DFT results

rubidium potassium scandium iodide Rb₂KScI₆ (Fm3̄m, cubic); hybrid DFT (HSE06); calculated E_g: 3.52 eV
Ca2GeP2 (Cmc21); DFT (r2SCAN); calculated E_g: 0.40 eV
Ag₄BrCl₂F (Pmn2₁, orthorhombic); r2SCAN+rVV10; calculated E_g: 1.14 eV
InKSiSe₃ (P1̄, triclinic); r2SCAN+rVV10; calculated E_g: 1.31 eV
zinc rhodium selenide ZnRh₂Se₄ (Fd3̄m, cubic); hybrid DFT (HSE06); calculated E_g: 1.33 eV
rubidium mercury selenide Rb₂HgSe (Fm3̄m, cubic); hybrid DFT (HSE06); calculated E_g: 2.66 eV
lanthanum yttrium sulfide LaYS₂ (R3̄m, rhombohedral); hybrid DFT (HSE06); calculated E_g: 0.00 eV
AgTaO₅Se (Pbcm, orthorhombic); hybrid DFT (HSE06); calculated E_g: 3.63 eV
cesium rubidium gadolinium fluoride Cs₂RbGdF₆ (P2₁/c, monoclinic); hybrid DFT (HSE06); calculated E_g: 8.12 eV
C₉H₁₀O₄ (P1, triclinic); hybrid DFT (HSE06); calculated E_g: 4.02 eV
CaNi₄Ga₂ intermetallic (P4₂/mnm, tetragonal); DFT (r2SCAN); calculated E_g: 0.00 eV
barium neodymium oxide BaNd₂O₄ (Pnma, orthorhombic); hybrid DFT (HSE06) (remark: 4f levels left out); calculated E_g: 4.54 eV
Zn₄PbSiTeO₁₀ (Pnma, orthorhombic); hybrid DFT (HSE06); calculated E_g: 4.10 eV
sodium thallium iron bromide Na₃Tl₃FeBr₈ (C2/m, monoclinic); hybrid DFT (HSE06); calculated E_g: 3.51 eV
hafnium rhodium antimonide Hf₆RhSb₂ (P6̄2m, hexagonal); DFT (r2SCAN); calculated E_g: 0.00 eV
LaYTe2 (R-3m); hybrid DFT (HSE06); calculated E_g: 0.00 eV
TiCoNiCu intermetallic (F4̄3m, cubic); DFT (r2SCAN); calculated E_g: 0.00 eV
PbBa₃Cl₄F₄ (P4mm, tetragonal); hybrid DFT (HSE06); calculated E_g: 5.55 eV
CsP4H7 (P1); DFT (r2SCAN); calculated E_g: 2.26 eV
C₂₁H₁₄O₂S (P2₁, monoclinic); r2SCAN+rVV10; calculated E_g: 1.13 eV
Cs3Rb2(O2)4 (C2/m); hybrid DFT (HSE06); calculated E_g: 0.00 eV
antimony phosphate (SbPO₄) (Pnma, orthorhombic); hybrid DFT (HSE06); calculated E_g: 5.11 eV
C₈H₅KO₄ (Pca2₁, orthorhombic); hybrid DFT (HSE06); calculated E_g: 4.68 eV
Mn3Am2Sb4S12 (C2/m); hybrid DFT (HSE06); calculated E_g: 0.50 eV